First-principles data

pristine surface of amorphous HfO2, Hf atom (in Cl3Hf; bonded to 3 Cl, and to 2 O of the surface) of reacted HfCl4 (split into Cl3Hf (on Hf and O) and Cl (on Hf)), surface coverage 0.84 nm⁻² by r2SCAN ΔSCF on r2SCAN+rVV10 geometries (remark: its lab check passed, but had no case like this; one small patch, and a learned potential made the glass; other products may be lower; less sure for a transition metal in a compound) => core-level Hf 4f7/2 binding-energy shift (relative to the substrate's own line) 0.56 eV, initial-state part of the Hf 4f7/2 shift (relative to the substrate's own line) 0.44 eV, final-state (screening) part of the Hf 4f7/2 shift (relative to the substrate's own line) 0.12 eV